Calculated properties

compound & symmetry & case & functional & remark & result \\
\hline
matlockite-type TbOCl & - & (1 0 0) face, film 5.8 angstroms in thickness & r2SCAN meta-GGA & doubtful: the cell isn't fully relaxed & largest on-site spin moment 5.889 Bohr magnetons \\
Ti2FeCoSb2 & I-42d & (110) surface, 4.1 Å film & r2SCAN meta-GGA & - & largest on-site spin moment 1.473 Bohr magnetons \\
SrCoGe2 & R-3m, No. 166 & (11-20) face, film 8.0 angstroms in thickness & r2SCAN meta-GGA & doubtful & largest on-site spin moment 1.627 Bohr magnetons \\
Fe2Co5NiPd4 & Cm, No. 8 & - & HSE06 hybrid DFT & - & largest on-site spin moment 3.486 Bohr magnetons \\
Fr2MoOCl5 & I4mm & (100) surface, 7.3 Å film & r2SCAN+D3(BJ)-ATM & - & largest on-site spin moment 0.465 Bohr magnetons \\
Ti2NbMoSe8 & Cm, No. 8 & - & HSE06 hybrid DFT & - & largest on-site spin moment 0.483 Bohr magnetons \\
DyBiV2O8 & I-4m2, No. 119 & - & GGA-PBEsol & - & largest on-site spin moment 4.869 Bohr magnetons; mixing energy relative to DyVO4 and BiVO4 in the I41/amd structure 4.316 meV/atom \\
Li2MgSi & F-43m, No. 216 & neutral Li-site vacancy (next to 4 Li and 4 Mg), periodic cell with 64 atoms & r2SCAN0 & - & largest on-site spin moment 0.066 Bohr magnetons \\
TiCoPtAl & R3m, No. 160 & - & MS0 & - & largest on-site spin moment 1.641 Bohr magnetons \\
CuAlF6 & R-3, No. 148 & - & SOGGA & - & largest on-site spin moment 1.107 Bohr magnetons \\
Cu3Nb2O8 & P-1, No. 2 & (0 0 1) face, film 17.3 angstroms in thickness & HSE06 hybrid DFT & not the ground state & largest on-site spin moment 0.761 Bohr magnetons \\
β-Cu3V2O8 & - & - & r2SCAN+rVV10 & not the ground state & largest on-site spin moment 0.677 Bohr magnetons \\
MgY2CoO6 & R-3, No. 148 & (11-20) face, film 8.1 angstroms in thickness & r2SCAN+rVV10 & - & largest on-site spin moment 2.128 Bohr magnetons \\
Cs2CaMnF6 & Fm-3m, No. 225 & - & r2SCAN meta-GGA & - & largest on-site spin moment 4.457 Bohr magnetons \\
Zn2PbMnO6 & R3, No. 146 & - & PBEsol+U & - & largest on-site spin moment 2.829 Bohr magnetons \\
CuSiO3 & Pmma & - & PBEsol+SOC & not the ground state & largest on-site spin moment 0.634 Bohr magnetons; largest single-atom μ_orb (magnitude) 0.035 Bohr magnetons \\